Simulation summary

CdTe:Na,Cl ([Na] = 10^20.2 cm⁻³, [Cl] = 10^17 cm⁻³) grown at 400 °C with anion share 0.3 by VASP (PBEsol) -> log₁₀ of the valence-band hole concentration in cm⁻³ 10.88, log₁₀ of the concentration of compensating charges in cm⁻³ 19.07, supersaturation Δμ 0.342 eV